DFT results

compound & case & functional & remark & result \\
\hline
bare W(110) substrate & ordered monolayer of the thiol C11H24S (R-SH → RS* + ½ H2, R = undecyl), packing density 3.54 molecules/nm², 1 per supercell & rev-vdW-DF2 & - & count of tail torsion angles in the gauche state 0 per cell; ⟨N$_{bonds}$⟩ (molecule–surface) 3 per molecule; mean molecule–substrate sulfur–tungsten bond distance 2.49 Å \\
bare Cu(100) substrate & ordered monolayer of the carboxylic acid C13H26O2 (R-COOH → RCOO* + ½ H2, R = dodecyl), packing density 5.26 molecules/nm², 2 per supercell & rev-vdW-DF2 & - & count of tail torsion angles in the gauche state 0 per cell; ⟨N$_{bonds}$⟩ (molecule–surface) 2 per molecule; mean molecule–substrate oxygen–copper bond distance 1.96 Å \\
bare Co(0001) substrate & ordered monolayer of the carboxylic acid C13H26O2 (R-COOH → RCOO* + ½ H2, R = dodecyl), packing density 3.81 molecules/nm², 1 per supercell & rev-vdW-DF2 & - & count of tail torsion angles in the gauche state 0 per cell; ⟨N$_{bonds}$⟩ (molecule–surface) 2 per molecule; mean molecule–substrate oxygen–cobalt bond distance 1.98 Å \\
bare TiN(100) & ordered monolayer of the phosphonic acid C11H25O3P (R-PO(OH)2 → RPO3H* + ½ H2, R = undecyl), 3.2 molecules per nm², 2 per cell & rev-vdW-DF2 & - & count of tail torsion angles in the gauche state 0 per cell; ⟨N$_{bonds}$⟩ (molecule–surface) 2 per molecule; mean molecule–substrate oxygen–titanium bond distance 2.08 Å \\
pristine m-HfO$_{2}$(001) & ordered monolayer of the phosphonic acid C11H25O3P (R-PO(OH)2 → RPO3H* + H*, R = undecyl, H* on a surface anion), packing density 2.53 molecules/nm², 2 per supercell & rev-vdW-DF2 & protons moved, so the layer isn't quite the equation's product; includes a rearrangement of the surface & count of tail torsion angles in the gauche state 0 per cell; ⟨N$_{bonds}$⟩ (molecule–surface) 4 per molecule; mean molecule–substrate oxygen–hafnium bond distance 2.24 Å \\